DFT results

PBEsol gives Pb2HgZn3Te6 (space group P3m1) a mean atomic volume of 33.8 Å³ per atom.
LDA gives Cs2P2SO5 (space group Imm2, No. 44) (+2% (001) biaxial strain) a mean atomic volume of 21.8 Å³ per atom.